Simulation summary

Compound & Symmetry & System & Theory & Result \\
\hline
TiMnRhSn & F-43m & - & HISS & calculated E$_g$^dir 1.933 eV; direction-averaged hole mass m$_h$ (harmonic mean) 0.404 m0; VRH shear modulus G 131.5 GPa; modulus of elasticity (Hill average) 325.8 GPa; second-order elastic constant C$_{11}$ 357.3 GPa; second-order elastic constant C$_{12}$ 132.7 GPa \\
barium strontium cadmium arsenide BaSrCdAs$_2$ & Cmc2$_1$ & fixed BaSrMgAs$_2$ cell & LC-ωPBE & calculated E$_g$^dir 5.469 eV \\